## rhombohedral ordered Hf₀.₂₅Zr₀.₂₅Ti₀.₅N(112̄0) surface in R3̄m, t_film = 7.8 Å
DFT-HSE06 results
work function: 2.76 eV